* RuCu2Ga7 (P4/mnc): r2SCAN, from the optical spectrum plasma frequency ω_p of the free electrons 3.41 eV
* SrReN3 (Pbcm): r2SCAN+rVV10 theoretical density 6.81 g/cm³, energy relative to competing phases 54 meV atom⁻¹, cohesive energy 5.55 eV/atom
* A15 Nb3Si (Pm-3n): r²SCAN ω_p,mid/ω_p,max (principal values) 1, total solar absorptance of a smooth, flat surface 37 %, luminous transmittance in daylight (10 nm film) 17 %, LSPR quality factor −ε′/ε″ (λ = 633 nm) 0.00, R(633 nm) 56 %, reflectance contrast between polarisations at 633 nm 0 points
* Cs2Mg3Te4 (Ibam): r2SCAN+rVV10 theoretical density 4.19 g/cm³, energy relative to competing phases -55 meV atom⁻¹, cohesive energy 3.12 eV/atom
* (120)-oriented dysprosium orthoferrite surface (Pnma): r2SCAN+U surface formation energy 1.58 J/m²
* Sr3Zn2 (Cmmm), (001) surface: r²SCAN surface formation energy 0.56 J/m²
* InAl3P4 (P-43m): DD-r2SCANH with spin-orbit coupling calculated E_g 2.61 eV
* Na3NiO3 (P-1): r²SCAN mean free path above which phonons carry half of the heat at 300 K (Boltzmann transport, r²SCAN) 14.3 nm, proportion of heat-carrying phonon scattering due to four-phonon interactions in an r2SCAN BTE calculation at 300 K 11.9 %
* Ta2Re (I4/mmm): r²SCAN bulk modulus 262 GPa
* (110)-oriented Ag2TiIn surface (Fm-3m): r²SCAN surface formation energy 1.12 J/m²
* ScSbS3 (P2_1/m): r2SCAN+D4 highest directional κ_L at 300 K (r2SCAN+vdW) 8.7 W/m·K
* KInTe2 (I4/mcm): HSE06 calculated E_g (direct) 1.99 eV, calculated E_g^SOC 1.57 eV